DFT results

A Ga_Al-La_Al pair in sapphire (Al₂O₃) (charge +1, spin 1/2, about C1 symmetry, nucleus: O with 4 Al at 1.86 to 1.99 Å, 2.52 Å from the atom with the most spin) was studied in HSE06 hybrid DFT, where its a_iso(¹⁷O) equals -6.06 MHz, its A_dip(¹⁷O) (A∥ = A_iso + 2A_dip) equals -7.52 MHz, its ¹⁷O quadrupole coupling constant equals 2.07 MHz, its electric field gradient asymmetry parameter equals 0.59, its spin density integrated over the atom's Voronoi cell equals 0.040 electrons and its s contribution to the site's PAW-sphere spin magnetisation equals 0.001 electrons. Within DD-PBE0 on HSE06 geometries, a Si_Hf-Zr_Hf pair in m-HfO₂ (charge -1, spin 1/2, about C1 symmetry, nucleus: O with 1 Si at 1.67 Å and 2 Hf at 2.11 to 2.19 Å, 1.67 Å from the atom with the most spin) is found to have an a_iso(¹⁷O) of -63.7 MHz, an A_dip(¹⁷O) (A∥ = A_iso + 2A_dip) of -8.69 MHz, a ¹⁷O quadrupole coupling constant of -3.34 MHz and a spin density integrated over the atom's Voronoi cell of 0.053 electrons.